Calculated properties

## La₄O₁₀ (C2/m, monoclinic)
HSE06, on the structure from r2SCAN+rVV10 results
clamped-ion dielectric permittivity ε(∞): 4.63